Simulation summary

| Formula | Case | Theory | Remark | Result |
|---|---|---|---|---|
| Mo(110)-(2×1)-O (θ = 1/2, 3-fold hollow sites) | C atom (bonded to 3 H and N; one of 6 alike) of intact adsorbed ZrCp(NMe2)3, surface concentration Γ = 0.89 nm⁻² | r²SCAN+rVV10 | at best metastable, as a reacted form is lower | shortest C-H bond distance 1.09 Å; d_max(C–H) 1.10 Å; d_C-N 1.48 Å; height h above the top non-H atom of the adsorbate-free slab 2.1 Å |
| am-InGaZnO₄ with a surface OH concentration of 6.9 per nm² | C atom (bonded to 3 H and Al; one of 2 alike) of intact adsorbed AlMe2(OiPr), surface concentration Γ = 0.86 nm⁻² | r²SCAN+rVV10 | one small patch, and a learned potential made the glass; the surface is metastable, as it has a lower form; a bond of the surface opens | shortest C-H bond distance 1.09 Å; d_max(C–H) 1.10 Å; d_C-Al 1.97 Å; height h above the top non-H atom of the adsorbate-free slab 2.3 Å |
| am-SiO₂ with a surface OH concentration of 4.1 per nm² | C atom (in C5H15N2Si; bonded to 3 H and N; one of 4 alike) of the adsorbed product of the step O-H* + SiMe2(NMe2)2 → O-SiMe(NMe2)2* + CH4, surface concentration Γ = 0.69 nm⁻² | r²SCAN+rVV10 | one small patch, and a learned potential made the glass; the surface is metastable, as it has a lower form; the product may have lower forms | shortest C-H bond distance 1.09 Å; d_max(C–H) 1.10 Å; d_C-N 1.45 Å; height h above the top non-H atom of the adsorbate-free slab -0.9 Å |
| hydroxylated monoclinic HfO₂(1̄11) surface (2.3 terminal OH/nm², 2.3 bridging OH/nm²) | C atom (in C8H20HfN2; bonded to 2 H, N and C; one of 4 alike) of the adsorbed product of the step O-H* + O-Hf(NEt2)3* → (O)2Hf(NEt2)2* + HNEt2 (earlier: Hf(NEt2)4 binds at O-H and loses NEt2 as HNEt2), surface concentration Γ = 0.76 nm⁻² | r²SCAN+rVV10 | the product may have lower forms | shortest C-H bond distance 1.09 Å; d_max(C–H) 1.10 Å; d_C-N 1.49 Å; r(C-C) 1.52 Å; height h above the top non-H atom of the adsorbate-free slab 1.6 Å |
| bare Ru(0001) surface | C atom (in C6H13S; bonded to 2 H and 2 C; one of 4 alike) of reacted HexSH (split into C6H13S (on Ru) and H (on Ru)), surface concentration Γ = 0.99 nm⁻² | r²SCAN+rVV10 | other products may be lower | shortest C-H bond distance 1.10 Å; d_max(C–H) 1.11 Å; r(C-C) 1.52 Å; height h above the top non-H atom of the adsorbate-free slab 3.3 Å |
| Ir(111), with a quarter layer of O in fcc hollows (2×2) | C atom (in C3H9Si; bonded to 3 H and Si; one of 3 alike) of reacted SiHMe3 (split into C3H9Si (on O) and H (on O)), coverage 0.98 per nm² | r²SCAN+rVV10 | other products may be lower | shortest C-H bond distance 1.09 Å; d_max(C–H) 1.10 Å; d_C-Si 1.85 Å; height h above the top non-H atom of the adsorbate-free slab 2.1 Å |
| hydroxylated α-Al2O3(0001), with 15.3 bridging OH per nm² | C atom (in CH4Al; bonded to 3 H and Al) of reacted AlMe (turned into CH4Al (with H from the slab, on O)), coverage 0.73 per nm² | r²SCAN+rVV10 | other products may be lower | shortest C-H bond distance 1.09 Å; d_max(C–H) 1.10 Å; d_C-Al 1.97 Å; height h above the top non-H atom of the adsorbate-free slab 2.7 Å |
| clean (100) surface of TiN | C atom (bonded to 3 H and N; one of 2 alike) of intact adsorbed SiMe3(NMe2), surface concentration Γ = 0.86 nm⁻² | r²SCAN+rVV10 | - | shortest C-H bond distance 1.09 Å; d_max(C–H) 1.10 Å; d_C-N 1.48 Å; height h above the top non-H atom of the adsorbate-free slab 2.8 Å |
| amorphous Si3N4 with 4.3 NH2 and 4.3 NH per nm² | C atom (in C4H8O; bonded to 2 H and 2 C; one of 2 alike) of reacted butanal (inserted into a surface Si-N bond), coverage 0.86 per nm² | r²SCAN+rVV10 | one small patch, and a learned potential made the glass; the surface is metastable, as it has a lower form; other products may be lower | shortest C-H bond distance 1.09 Å; d_max(C–H) 1.10 Å; r(C-C) 1.52 Å; height h above the top non-H atom of the adsorbate-free slab 1.6 Å |
| clean (110) surface of RuAl | C atom (bonded to 2 H, N and C; C-N 1.46 Å, C-C 1.52 Å) of intact adsorbed SiH3(NEt2), surface concentration Γ = 1.00 nm⁻² | r²SCAN+rVV10 | at best metastable, as a reacted form is lower | shortest C-H bond distance 1.09 Å; d_max(C–H) 1.11 Å; height h above the top non-H atom of the adsorbate-free slab 3.5 Å |
| clean (100) surface of MgO | C atom (bonded to 3 H and Si; one of 3 alike) of intact adsorbed SiMe3Cl, surface concentration Γ = 0.71 nm⁻² | r²SCAN+rVV10 | at best metastable, as a reacted form is lower | shortest C-H bond distance 1.09 Å; d_max(C–H) 1.10 Å; d_C-Si 1.86 Å; height h above the top non-H atom of the adsorbate-free slab 3.1 Å |
| gaseous tetrakis(ethylmethylamido)tin (Sn(NEtMe)4) | C atom (bonded to 2 H, N and C; one of 4 alike), free gas-phase molecule | r²SCAN+rVV10 | - | shortest C-H bond distance 1.09 Å; d_max(C–H) 1.10 Å; d_C-N 1.45 Å; r(C-C) 1.52 Å |
| clean (110) surface of NiAl | C atom (in C2H3O; bonded to 3 H and C) of reacted acetic acid (split into C2H3O (on Al and Ni) and OH (on Al and Ni)), surface concentration Γ = 1.08 nm⁻² | r²SCAN+rVV10 | other products may be lower | shortest C-H bond distance 1.09 Å; d_max(C–H) 1.10 Å; r(C-C) 1.50 Å; height h above the top non-H atom of the adsorbate-free slab 2.9 Å |
| bare Al(111) | C atom (in C3H9Si; bonded to 3 H and Si; one of 3 alike) of the adsorbed product of the step SiMe3(NMe2) → SiMe3* + NMe2*, coverage 0.91 per nm² | r²SCAN+rVV10 | the product may have lower forms | shortest C-H bond distance 1.09 Å; d_max(C–H) 1.10 Å; d_C-Si 1.88 Å; height h above the top non-H atom of the adsorbate-free slab 3.6 Å |